According to Tersoff (force field), ordered Si0.5Ge0.5 (Cm) (P = 1.5 GPa) has a lowest q = 0 optical phonon frequency ν_opt (minus sign if imaginary) of 143.0 1/cm.
At the MACE-MPA-0 (machine-learned potential) level, In10GaSn (C2) shows a lowest q = 0 optical phonon frequency ν_opt (minus sign if imaginary) of 21.12 1/cm.